Calculated properties

DFT (PBEsol) predicts that NaLi₃AgCl₃Br₂ (space group Imm2) (remark: doubtful: the cell and its end members may not have kept one structure) has an energy of mixing from Na4AgCl3Br2 and Li4AgCl3Br2 in the Immm structure of 14.41 meV/atom.